Calculated properties

compound; symmetry; functional; result
RbLiZnTe2; P3m1, trigonal; SevenNet-l3i5 (machine-learned potential); "polycrystalline shear modulus in the Voigt-Reuss-Hill approximation 10.33 GPa; isotropic Young's modulus in the Voigt–Reuss–Hill (VRH) scheme 26.91 GPa; elastic constant C11 38.62 GPa; elastic constant C12 18.31 GPa; elastic constant C13 12.68 GPa; elastic constant C33 39.94 GPa"
BaP2O6; P-31m; DFT (PBEsol); "polycrystalline shear modulus in the Voigt-Reuss-Hill approximation 77.87 GPa; isotropic Young's modulus in the Voigt–Reuss–Hill (VRH) scheme 198.2 GPa; elastic constant C11 339.1 GPa; elastic constant C12 100.6 GPa; elastic constant C13 58.79 GPa"